Computed values

compound	space group	system	theory	formation energy [eV]
trivanadium heptoxide	Pmmn	neutral oxygen-site vacancy (v(O)) (site 2 of 3), 40-site supercell, μ_V at the V-rich limit	rVV10	-0.60